First-principles data

Q: What does LDA+U give for TiCl2 (P-3m1)?
A: The net magnetic moment is 0.00 μB/atom.